Calculated properties

formula  symmetry  case  functional  volume [Å^3/atom]
monoclinic CaGeTeSe  P2/m  -  PBEsol  26.4
rhombohedral ordered Mg0.4Hg0.4Zn0.2S  R3m  -  PET-MAD-S 1.6 (machine-learned potential)  23.4
tetragonal Pd4Ni  I4/mmm  under uniaxial strain of +1% in the [110] direction  HSE06  14.4
tetragonal Y2LiSi2  P4/mbm  -  PBEsol  20.8
rhombohedral Al2B3P4Sb  R3m  -  r²SCAN+SOC  16.5
rhombohedral K2ZnGeCl6  R3  biaxial ε_∥ = +3%, (10-10) plane  B3LYP  36.8
La4Te3SeS3  C2  -  PET-OMAD-S+D3(BJ) (machine-learned potential)  30.5
Sc3GaN  Pm-3m  -  PBEsol  16.3